Calculated properties

gaseous Ru(PhEt)(chd), name: (1,3-cyclohexadiene)(ethylbenzene)ruthenium
functional: binary-encounter-Bethe (BEB) theory on G0W0 levels//ωB97X-D3(BJ)
remark: not checked against measurements
total electron-impact ionization cross section at 8 eV: 0.625 Å²
total electron-impact ionization cross section at 10 eV: 2.58 Å²
total electron-impact ionization cross section at 12 eV: 5.09 Å²
total electron-impact ionization cross section at 15 eV: 10.4 Å²
total electron-impact ionization cross section at 20 eV: 20.0 Å²
total electron-impact ionization cross section at 30 eV: 33.3 Å²